Compound; Functional; Remark; Result
Ba2PCl(0001) [R-3m] with a WS2(0001) [P6_3/mmc] overlayer; r2SCAN+rVV10 with HSE06 band edges; -; "valence band offset of WS2 with respect to Ba2PCl -0.66 eV; conduction band offset of WS2 with respect to Ba2PCl -0.97 eV"
HgCdTe2(001) [P-4m2] [zincblende (100)] with a GeTe(100) [Fm-3m] overlayer; r2SCAN+rVV10 with HSE06 band edges; -; "valence band offset of GeTe with respect to HgCdTe2 0.73 eV; conduction band offset of GeTe with respect to HgCdTe2 0.58 eV"
P-4m2 InGaSb2(100) [zincblende (110)] on P-4m2 CdZnTe2(100) [zincblende (110)]; r2SCAN+rVV10 with HSE06 band edges; not checked against measurements; "valence band offset of InGaSb2 with respect to CdZnTe2 0.78 eV; conduction band offset of InGaSb2 with respect to CdZnTe2 -0.64 eV"
KZnF3(100) [Pm-3m] with an YN(100) [Fm-3m] overlayer; r2SCAN+rVV10 with HSE06 band edges; -; "valence band offset of YN with respect to KZnF3 3.24 eV; conduction band offset of YN with respect to KZnF3 -2.08 eV"
AgI(110) [F-43m] with a Na2PtO2(001) [Immm] overlayer; r2SCAN+rVV10 with HSE06 band edges; -; "valence band offset of Na2PtO2 with respect to AgI 0.61 eV; conduction band offset of Na2PtO2 with respect to AgI 1.53 eV"
Ba2ZrS4(110) [I4/mmm] with an AgScSe2(0001) [P-3m1] overlayer; r2SCAN+rVV10 with HSE06 band edges; -; "valence band offset of AgScSe2 with respect to Ba2ZrS4 1.55 eV; conduction band offset of AgScSe2 with respect to Ba2ZrS4 1.53 eV"
PbBi2S4(001) [Pnma] with an AlInP2(100) [P-4m2] [zincblende (110)] overlayer; r2SCAN+rVV10 with HSE06 band edges; -; valence band offset of AlInP2 with respect to PbBi2S4 -0.09 eV
I-42d MgGeAs2(110) on I-42d ZnGeAs2(110); r2SCAN+rVV10; not checked against measurements; "valence band offset of MgGeAs2 with respect to ZnGeAs2 -0.38 eV; conduction band offset of MgGeAs2 with respect to ZnGeAs2 0.24 eV"
I-42m Cu2CdGeTe4(001) on F-43m ZnTe(100); r2SCAN+rVV10 with HSE06 band edges; -; "valence band offset of Cu2CdGeTe4 with respect to ZnTe -0.17 eV; conduction band offset of Cu2CdGeTe4 with respect to ZnTe -1.68 eV"
BaSe(100) [Fm-3m] with a PtS2(0001) [P-3m1] overlayer; r2SCAN+rVV10 with HSE06 band edges; -; "valence band offset of PtS2 with respect to BaSe -0.32 eV; conduction band offset of PtS2 with respect to BaSe -1.79 eV"
TbAsO4(100) [I4_1/amd] with a V2O5(001) [P2_1/m] overlayer; r2SCAN+rVV10 with HSE06 band edges; 4f levels left out; "valence band offset of V2O5 with respect to TbAsO4 -1.38 eV; conduction band offset of V2O5 with respect to TbAsO4 -4.54 eV"
R-3 Ba2BiSbO6(10-14) on F-43m BeSe(110); r2SCAN+rVV10 with HSE06 band edges; -; "valence band offset of Ba2BiSbO6 with respect to BeSe -0.54 eV; conduction band offset of Ba2BiSbO6 with respect to BeSe -1.18 eV"